Simulation summary

Task: estimate the HSE result for As2 S1 Se3 Sr1 (P1, #1) (36% unlike-species pairs, P1 ordering).
Answer: energy relative to the P1 order with 54% unlike pairs 15.21 meV/atom